DFT results

Task: estimate the r2SCAN result for SrPtSi (P213).
Answer: E$_f$ -1.09 eV per atom